Computed values

Within hybrid DFT (HSE06), N3≡Ga• + SH near the polar-face SiO2/GaN interface (depth 0.7 Å in the GaN, Ga-polar (0001) face against SiO2, interface 1) (remark: one site in one model; its depth differs with its charge; this method missed its lab check) is found to have an isotropic S-33 hyperfine coupling of the atom with the most spin (charge state +1) of 41.3 MHz.
Within hybrid DFT (HSE06), a Si dangling bond (backed by three C) with added SH near the interface of Al2O3 on 4H-SiC(0001) (4H-SiC(0001) Si-face/Al2O3, interface no. 1, 0.9 Å on the semiconductor side) (remark: one site in one model; the passivant also bonds to other atoms; the passivant doesn't stay bonded at the defect; the defect moves or rebonds away from this site; its depth differs with its charge; this method missed its lab check) is found to have an isotropic S-33 hyperfine coupling of the atom with the most spin (charge state +1) of 24.5 MHz.